DFT results

Nb2N in P-31m, dissolved Ni, rich limits set by the pure elements or spontaneous vacancies, ignoring other compounds | PBEsol on r²SCAN geometries (remark: the same calculation in r2SCAN missed its lab check) | Q (V_Nb mechanism, equilibrium, Nb-rich, from the most stable site) 5.77 eV | activation energy for Nb-vacancy-mediated diffusion at equilibrium under N-rich conditions, referenced to the most stable site 4.14 eV
NbC in Fm-3m, dissolved W, rich limits set by the pure elements or spontaneous vacancies, ignoring other compounds | r2SCAN (remark: this method missed its lab check; this route is in doubt) | Q (V_Nb mechanism, equilibrium, Nb-rich, from the most stable site) 7.51 eV | activation energy for Nb-vacancy-mediated diffusion at equilibrium under C-rich conditions, referenced to the most stable site 7.45 eV